Computed values

Compound; System; Theory; Remark; Transition level above valence band of amorphous In2O3 (+4/+3) [eV]
V_O with NH added, near the amorphous HfO2/amorphous In2O3 interface; at a depth of 0.6 Å in amorphous In2O3 from interface 1; HISS; "one site in one model; a metastable level in HSE06; the glass itself may hold the carrier; the passivant doesn't stay bonded at the defect; includes a wider rearrangement of the stack; the same calculation in HSE06 missed its lab check"; 2.50